DFT results

formula, symmetry, functional, remark, result
SnHfO4, "I41/a, no. 88", evGW0@PBEsol, -, calculated band gap 4.89 eV
K3Zn2F7, I4/mmm, PBEsol, without LO-TO splitting, maximum zone-center phonon frequency (no LO-TO splitting) 426 1/cm